Computed values

[evGW0@PBEsol] 2H-tungsten(IV) telluride in P6₃/mmc, #194, +1.6% (0001) biaxial strain: calculated VBM–CBM gap = 0.98 eV; vs experiment: WTe2 (1T', 6-layer polytype): band gap 0.06 eV (quantum spin Hall monolayer on bilayer graphene/6H-SiC, ARPES)